First-principles data

formula	symmetry	system	theory	remark	workfunction [eV]	expt.
K2NiF4-type Ba2RuO4	I4/mmm	(001) surface, 6.8 Å film	GGA-PBE	-	1.9	-
(110) HfTi2N3 surface	I4/mmm	8.7 Å film	WC	-	2.3	-
VSi2 (vanadium disilicide)	-	(0001) slab, about 8 Å thick, with Nb for the outermost V	GGA-PBEsol	-	3.7	-
4H-Cu	P63/mmc	(0001) surface, 14.7 Å film	GGA-PBE	-	4.8	Cu (Fm-3m): work function = 4.5 eV (approximate value)
CuO (copper monoxide)	P42/mmc	(101)-oriented surface, 10.1 Å film	BLYP	-	5.2	CuO (C2/c): work function = 5.34 eV (photoemission)
(001) B20 cobalt monosilicide surface	P213	4.4 Å film	GGA-PBEsol	-	4.7	CoSi (P213): work function = 4.87 eV (polycrystal)
AlB2P2Sb	P3m1	(11-20) surface, 5.4 Å film	GGA-PBE	-	4.8	-
(100) SrSnP surface	P4/nmm	8.6 Å film	r²SCAN	-	3.3	-
(11-20) CoNiSi4 surface	R-3m	7.6 Å film	LDA	-	5.2	-
ZrTa4C5	C2/m	(100) surface, 4.6 Å film	r²SCAN	-	4.5	Ta0.8Zr0.2C (alloy): work function = 4.01 eV (polycrystal, 1800 K, effective work function for A = 120 A/cm2/K2, vacuum hot-pressed, thermionic emission)
(010) Cs2ZrPAs surface	Immm	10.7 Å film	GGA-PBE	-	2.8	-
(110) beta-elemental tin surface	I41/amd	4.2 Å film	GGA-PBEsol	-	4.5	Sn (I41/amd): work function = 4.4 eV (clean surface in vacuum)
(311) NiCu2 surface	Fm-3m	11.4 Å film	GGA-PBE	-	4.4	-
TiPtSi2	-	(010) film, about 9 Å thick (on the ordered crystal's own axes), with Al for the outermost Si	GGA-PBEsol	-	4.6	-
(010) In3P2Sb surface	Imm2	6.4 Å film	GGA-PBEsol	-	4.6	-
rock-salt CdS	Fm-3m	(001) surface, 13.6 Å film	GGA-PBE	doubtful	5.0	CdS (P63mc): work function = 5.01 eV